First-principles data

amorphous Ta2O5 with 4.7 OH per nm², surface O atom (bonded to 2 Ta, and to Ti of the adsorbate; 2.9 Å below the adsorbate-free surface's top heavy atom) beside the adsorbed product of the step O-Ti(NMe2)3* + H2O → O-Ti(NMe2)2(OH)* + HNMe2 (earlier: Ti(NMe2)4 binds at O-H and loses NMe2 as HNMe2), coverage 0.79 per nm² | r2SCAN+rVV10 (remark: one small patch, and a learned potential made the glass; the surface is metastable, as it has a lower form; the product may have lower forms) | shortest O-Ta bond distance: 2.01 angstrom | max. O-Ta bond distance: 2.06 angstrom | interatomic distance of the O-Ti bond (substrate to adsorbate): 2.04 angstrom